First-principles data

RhWV2 [P4/mmm], fixed Ti2WRh cell | DFT (r2SCAN) (remark: doubtful) | Drude plasma energy ħω_p along the c axis: 3.537 eV | c-axis resistivity–mean free path product: 11.11 10⁻¹⁶ Ω m²